DFT results

compound & space group & system & functional & ionization energy [eV] \\
\hline
(11-20) Rb2LiRhBr6 surface & P-3m1 & 14.5 Å film & HISS & 7.4 \\
Fr2MoOCl5 & I4mm & (100) surface, 10.9 Å film & HSE06 hybrid DFT & 6.7 \\
RuI3 & P-31m & freestanding sheet, 2 layers & HSE06+D3(BJ) & 5.9 \\
CdO & P63/m & (10-10) surface, 12.3 Å film & HSE06 hybrid DFT & 6.3 \\
(010) MgCuInTe3 surface & Cm & 4.4 Å film & DFT-LDA & 5.2 \\
(110) Ag2Sn3Se8 surface & C2/m & 13.0 Å film & HSE06 hybrid DFT & 5.8 \\
(010) RbBr2Cl surface & Cm & 5.1 Å film & DFT-LDA & 6.8 \\
(110) RaPo surface & Fm-3m & 12.9 Å film & TASK & 3.7 \\